We ran DFT (r2SCAN) on a hydroxyl's H at interstitial H (charge +1) in amorphous InGaZnO4 of low density (5.24 g/cm³) (remark: such values missed their lab check, which had only other elements; a learned potential made the glass; some sites aren't minima in HSE06; some sites include a lasting rearrangement of the glass) and found that its ²H C_Q magnitude (mean of the 5 sites on O bonded to 1 In and 1 Ga) is 0.275 MHz and its average absolute quadrupolar coupling constant C_Q of H-2, 3 sites with its O bonded to 3 Zn is 0.269 MHz.
We ran DFT (r2SCAN) on an H on metal at an O vacancy holding two H (charge +2) in amorphous Ga-Zn oxide (Ga:Zn = 1:5) (remark: such values missed their lab check, which had only other elements; a learned potential made the glass; some sites include a lasting rearrangement of the glass) and found that its ²H C_Q magnitude (mean of 7 sites) is 0.056 MHz, its min abs(C_Q) for ²H over 7 sites is 0.039 MHz, its maximum magnitude of the ²H quadrupolar coupling constant C_Q over 7 sites is 0.072 MHz, its site-to-site variation in the absolute ²H quadrupole coupling constant C_Q (1σ, 7 sites) is 0.013 MHz, its average absolute quadrupolar coupling constant C_Q of H-2, 4 sites bonded to 1 Ga and 1 Zn is 0.066 MHz and its size of the quadrupole coupling C_Q of ²H, mean over the 3 sites where it's bonded to 2 Zn is 0.043 MHz.
When an H on metal at interstitial H (charge -1) in amorphous oxide with a metal composition of In:Ga:Zn = 1:2:1 is calculated with HSE06 on r²SCAN geometries (remark: such values missed their lab check, which had only other elements; a learned potential made the glass; most sites include a lasting rearrangement of the glass; most sites probably have a lower form), the ²H C_Q magnitude (mean of 31 sites) is 0.067 MHz, the min abs(C_Q) for ²H over 31 sites is 0.032 MHz, the maximum magnitude of the ²H quadrupolar coupling constant C_Q over 31 sites is 0.105 MHz, the site-to-site variation in the absolute ²H quadrupole coupling constant C_Q (1σ, 31 sites) is 0.016 MHz, the size of the quadrupole coupling C_Q of ²H, mean over the 7 sites where it's bonded to 1 Ga is 0.075 MHz and the average absolute quadrupolar coupling constant C_Q of H-2, 11 sites bonded to 1 Ga and 1 Zn is 0.063 MHz.
When an H on metal at interstitial H (charge -1) in amorphous oxide with a metal composition of In:Ga:Zn = 3:1:2 is calculated with LAK on r²SCAN geometries (remark: such values missed their lab check, which had only other elements; a learned potential made the glass; some sites aren't minima in HSE06; some sites include a lasting rearrangement of the glass; most sites probably have a lower form), the ²H C_Q magnitude (mean of 28 sites) is 0.059 MHz, the min abs(C_Q) for ²H over 28 sites is 0.027 MHz, the maximum magnitude of the ²H quadrupolar coupling constant C_Q over 28 sites is 0.082 MHz, the site-to-site variation in the absolute ²H quadrupole coupling constant C_Q (1σ, 28 sites) is 0.014 MHz and the size of the quadrupole coupling C_Q of ²H, mean over the 3 sites where it's bonded to 2 In is 0.056 MHz.
We ran HSE06 on r²SCAN geometries on an H on metal at interstitial H (charge -1) in amorphous oxide with a metal composition of In:Ga:Zn = 2:1:1 (remark: such values missed their lab check, which had only other elements; a learned potential made the glass; some sites aren't minima in HSE06; some sites include a lasting rearrangement of the glass; most sites probably have a lower form) and found that its ²H C_Q magnitude (mean of 32 sites) is 0.061 MHz, its min abs(C_Q) for ²H over 32 sites is 0.032 MHz, its maximum magnitude of the ²H quadrupolar coupling constant C_Q over 32 sites is 0.084 MHz, its site-to-site variation in the absolute ²H quadrupole coupling constant C_Q (1σ, 32 sites) is 0.015 MHz, its size of the quadrupole coupling C_Q of ²H, mean over the 4 sites where it's bonded to 1 In is 0.057 MHz and its size of the quadrupole coupling C_Q of ²H, mean over the 7 sites where it's bonded to 2 In is 0.062 MHz.
We ran DFT (r2SCAN) on a hydroxyl's H at interstitial H (charge -1; with two electrons trapped on metals) in amorphous In-Zn oxide (In:Zn = 1:5) (remark: such values missed their lab check, which had only other elements; a learned potential made the glass; most sites may ionize in a larger cell; some sites include a lasting rearrangement of the glass; most sites are probably less stable than at charge +1) and found that its average absolute quadrupolar coupling constant C_Q of H-2, 11 sites with its O bonded to 3 Zn is 0.229 MHz.
When an H on metal at an O vacancy holding two H (charge 0) in In2O3 in the amorphous phase is calculated with DFT (r2SCAN) (remark: such values missed their lab check, which had only other elements; a learned potential made the glass; some sites aren't minima in HSE06; some sites include a lasting rearrangement of the glass), the ²H C_Q magnitude (mean of 14 sites) is 0.050 MHz, the min abs(C_Q) for ²H over 14 sites is 0.020 MHz, the maximum magnitude of the ²H quadrupolar coupling constant C_Q over 14 sites is 0.068 MHz, the site-to-site variation in the absolute ²H quadrupole coupling constant C_Q (1σ, 14 sites) is 0.012 MHz, the size of the quadrupole coupling C_Q of ²H, mean over the 8 sites where it's bonded to 2 In is 0.054 MHz and the size of the quadrupole coupling C_Q of ²H, mean over the 4 sites where it's bonded to 3 In is 0.039 MHz.
When an H on metal at interstitial H (charge -1) in amorphous In-Ga oxide (In:Ga = 1:5) is calculated with LAK on r²SCAN geometries (remark: such values missed their lab check, which had only other elements; a learned potential made the glass; some sites include a lasting rearrangement of the glass; most sites probably have a lower form), the ²H C_Q magnitude (mean of 32 sites) is 0.073 MHz, the min abs(C_Q) for ²H over 32 sites is 0.039 MHz, the maximum magnitude of the ²H quadrupolar coupling constant C_Q over 32 sites is 0.097 MHz, the site-to-site variation in the absolute ²H quadrupole coupling constant C_Q (1σ, 32 sites) is 0.016 MHz, the size of the quadrupole coupling C_Q of ²H, mean over the 14 sites where it's bonded to 1 Ga is 0.081 MHz and the size of the quadrupole coupling C_Q of ²H, mean over the 6 sites where it's bonded to 2 Ga is 0.064 MHz.
When a hydroxyl's H at an O vacancy holding two H (charge +2) in amorphous indium zinc oxide with an atomic In:Zn ratio of 1:3 is calculated with LAK on r²SCAN geometries (remark: such values missed their lab check, which had only other elements; a learned potential made the glass), the ²H C_Q magnitude (mean of 7 sites) is 0.247 MHz, the min abs(C_Q) for ²H over 7 sites is 0.168 MHz, the maximum magnitude of the ²H quadrupolar coupling constant C_Q over 7 sites is 0.296 MHz and the site-to-site variation in the absolute ²H quadrupole coupling constant C_Q (1σ, 7 sites) is 0.048 MHz.
When a hydroxyl's H at interstitial H (charge +1) in amorphous gallium zinc oxide with an atomic Ga:Zn ratio of 5:1 is calculated with HSE06 on r²SCAN geometries (remark: such values missed their lab check, which had only other elements; a learned potential made the glass; some sites include a lasting rearrangement of the glass), the ²H C_Q magnitude (mean of 33 sites) is 0.234 MHz, the min abs(C_Q) for ²H over 33 sites is 0.110 MHz, the maximum magnitude of the ²H quadrupolar coupling constant C_Q over 33 sites is 0.295 MHz, the site-to-site variation in the absolute ²H quadrupole coupling constant C_Q (1σ, 33 sites) is 0.050 MHz, the average absolute quadrupolar coupling constant C_Q of H-2, 24 sites with its O bonded to 2 Ga is 0.231 MHz and the ²H C_Q magnitude (mean of the 3 sites on O bonded to 2 Ga and 1 Zn) is 0.275 MHz.
We ran DFT (r2SCAN) on an H on metal at an O vacancy holding one H (charge +1) in amorphous oxide with a metal composition of In:Ga:Zn = 2:1:2 (remark: such values missed their lab check, which had only other elements; a learned potential made the glass; some sites include a lasting rearrangement of the glass) and found that its size of the quadrupole coupling C_Q of ²H, mean over the 3 sites where it's bonded to 2 Zn is 0.053 MHz.
We ran DFT (r2SCAN) on a hydroxyl's H at interstitial H (charge -1; with two electrons trapped on metals) in amorphous indium zinc oxide with an atomic In:Zn ratio of 1:2 (remark: such values missed their lab check, which had only other elements; a learned potential made the glass; most sites may ionize in a larger cell; most sites include a lasting rearrangement of the glass; most sites are probably less stable than at charge +1) and found that its ²H C_Q magnitude (mean of the 8 sites on O bonded to 1 In and 2 Zn) is 0.252 MHz, its average absolute quadrupolar coupling constant C_Q of H-2, 3 sites with its O bonded to 2 Zn is 0.251 MHz and its average absolute quadrupolar coupling constant C_Q of H-2, 7 sites with its O bonded to 3 Zn is 0.262 MHz.